Calculated properties

compound & functional & remark & Eb of the adatom relative to the free atom (negative = bound) [eV] \\
\hline
single Co adatom on Cu(111) with 0.25 ML Pb substituted into the top layer & RPBE & the same calculation in r2SCAN+rVV10 missed its lab check on metal adatoms; the added element's arrangement is assumed & -2.592 \\